Calculated properties

With the study of adsorption in HSE06 (starting from r2SCAN's structures), we obtain for a (100) slab of AlV3O9 [C2/c] a HSE06 adsorption energy of NH3 of -1.56 eV. Calculations on a (111) slab of Ti2VPd [Fm-3m] with DFT-r2SCAN yield an E_surf of 2.10 J/m^2.